First-principles data

Task: estimate the ωB97M-V//r2SCAN+rVV10 result for the reaction O-H* + Co(iPr-amd)2 → O-Co(iPr-amd)* + HiPr-amd (Co(iPr-amd)2 = bis(N,N'-diisopropylacetamidinato)cobalt) at a full inhibitor layer of (dimethylamino)trimethylsilane (bound by SiMe3(NMe2) + H* → SiC3H9* + C2H7N; 0.7 per nm²) on amorphous SiO2 with a methylated surface, used as a model of SiOCH, having 2.8 Si-CH3 and 1.4 OH per square nanometer (1.45 nm² cell) (remark: not checked against measurements; from a constrained structure, not a true saddle; one patch of a glass that a learned potential made; the slab may have a lower form).
Answer: transition-state energy (relative to the separated reactants) -0.59 eV, activation barrier (from the adsorbed state) 0.40 eV and shift of the transition-state energy by the inhibitor (inhibited less uninhibited surface, each at its best site) 0.42 eV

Q: What does transition-state theory on r2SCAN+rVV10 give for the reaction [C6H6N]* + GaMe3 → Me* + [C6H6N]GaMe2 (GaMe3 = trimethylgallium) at a full inhibitor layer of aniline (bound by aniline + OH* → C6H6N* + H2O; 4.2 per nm²), less one molecule per cell, on amorphous HfO2 with 6.7 OH per nm² (1.19 nm² cell, gas at 10 Pa) (remark: not checked against measurements; from a constrained structure, not a true saddle; one patch of a glass that a learned potential made; the products lie above the transition state; with estimated vibrations)?
A: The log10 of the prefactor of the reaction from the adsorbed state in s⁻¹ (250 °C) is 8.6 and the log10 of the rate constant of the reaction from the adsorbed state in s⁻¹ (250 °C) is -2.5.

Q: What does transition-state theory on r2SCAN+rVV10 give for tetraisopropoxohafnium adsorbed on a full inhibitor layer of butanethiol (bound by BuSH → C4H9S* + ½ H2; 6.1 per nm²) on pristine W(110) (1.48 nm² cell) (remark: not checked against measurements; with estimated vibrations)?
A: The log10 of the rate constant of molecular desorption in s⁻¹ (150 °C) is 12.6.

Task: estimate the r2SCAN+rVV10 result for the reaction C4H9S* → C4H8 + SH* at a full inhibitor layer of butanethiol (bound by BuSH + OH* → C4H9S* + H2O; 5.5 per nm²) on hydroxylated (0001) surface of wurtzite ZnO with 5.6 bridging OH groups per nm² (1.44 nm² cell) (remark: the polar slab has an unscreened field).
Answer: Bader charge of the reacting S atom at the transition state -0.94 e and Bader charge of the reacting H atom at the transition state 0.27 e

Task: estimate the r2SCAN+rVV10 result for the reaction Ta(NtBu)(NMe2)3 → Ta(NtBu)(NMe2)2* + NMe2* (Ta(NtBu)(NMe2)3 = (tert-butylimido)tris(dimethylamido)tantalum) at a full inhibitor layer of (dimethylamino)trimethylsilane (bound by SiMe3(NMe2) → SiC5H14N* + ½ H2; 1.9 per nm²) on pristine Ru(0001) (1.57 nm² cell) (remark: not checked against measurements; from a constrained structure, not a true saddle; the inhibitors move aside, over an unknown barrier).
Answer: activation barrier (from the adsorbed state) 2.36 eV

Q: What does transition-state theory on optB88-vdW//r2SCAN+rVV10 give for the reaction CHO2* + H2 → HCOOH + H* at a full inhibitor layer of HCOOH (bound by HCOOH → CHO2* + ½ H2; 5.6 per nm²) on clean (100) surface of TiN (1.78 nm² cell, gas at 10 Pa) (remark: r2SCAN+rVV10 missed its lab check on layers' densities and losses)?
A: The Arrhenius activation energy of desorption of the gaseous product (250 °C) is 1.05 eV and the log10 of the rate constant of desorption of the gaseous product in s⁻¹ (250 °C) is 7.0.

Q: What does rev-vdW-DF2//r2SCAN+rVV10 give for the reaction Cu(hfac)2 → Cu(hfac)* + hfac* (Cu(hfac)2 = bis(hexafluoroacetylacetonato)copper) at a full inhibitor layer of butanethiol (bound by BuSH → C4H9S* + ½ H2; 6.1 per nm²) on pristine Cu(111) (1.48 nm² cell) (remark: not checked against measurements; a surface atom is drawn up, over an unknown barrier)?
A: The reaction energy (from the separated reactants to the adsorbed products) is 0.78 eV.

Task: estimate the transition-state theory on ωB97M-V//r2SCAN+rVV10 result for the reaction N-H* + HfCl4 → N-HfCl3* + HCl at a full inhibitor layer of pinacolborane (bound by HBpin + H* → BC6H12O2* + H2; 1.7 per nm²) on amorphous Si3N4 with 4.3 NH2 and 4.3 NH per nm² (1.16 nm² cell, gas at 10 Pa) (remark: not checked against measurements; its edge-sharing tetrahedra may be unusually reactive; one patch of a glass that a learned potential made; the separated products may be too high; the slab has a lower form; with estimated vibrations).
Answer: Arrhenius activation energy of desorption of the gaseous product (250 °C) 0.50 eV and log10 of the rate constant of desorption of the gaseous product in s⁻¹ (250 °C) 11.0

Task: estimate the ωB97M-V//r2SCAN+rVV10 result for the reaction Mo(NMe2)3* + H2 → MoH(NMe2)2* + HNMe2 (with further changes of bonds) on hydroxylated monoclinic ZrO2(-111), with 4.5 bridging OH per nm², carrying the product of O-H* + Mo(NMe2)4 → O-Mo(NMe2)3* + HNMe2 (1.33 nm² cell) (remark: not checked against measurements; a structure isn't fully relaxed; other bonds change too; the precursor's own reaction is doubtful).
Answer: desorption energy of the gaseous product 0.89 eV

Q: What does optB88-vdW//r2SCAN+rVV10 give for the reaction Hf(MeCp)2Me2 → Hf(MeCp)2Me* + Me* (Hf(MeCp)2Me2 = dimethylbis(methylcyclopentadienyl)hafnium) on bare C54-TiSi2(001) slab (1.57 nm² cell) (remark: r2SCAN+rVV10 missed its lab check on barriers; includes a rearrangement of the surface; its electronic state is in doubt; the saddle may be that of another motion; the slab has a lower form)?
A: The activation barrier (from the adsorbed state) is 0.55 eV.

Task: estimate the transition-state theory on optB88-vdW//r2SCAN+rVV10 result for bis(ethylcyclopentadienyl)ruthenium adsorbed on a full inhibitor layer of (dimethylamino)trimethylsilane (bound by SiMe3(NMe2) → SiMe3(NMe2)*; 0.9 per nm²) on a-Al2O3 surface covered with fluorine at 7.2 atoms/nm² (1.11 nm² cell) (remark: not checked against measurements; crowded by its periodic images; one patch of a glass that a learned potential made; the slab has a lower form; with estimated vibrations).
Answer: Arrhenius activation energy of molecular desorption (250 °C) 1.31 eV, log10 of the rate constant of molecular desorption in s⁻¹ (150 °C) 2.6, log10 of the rate constant of molecular desorption in s⁻¹ (250 °C) 5.6 and log10 of the rate constant of molecular desorption in s⁻¹ (350 °C) 7.6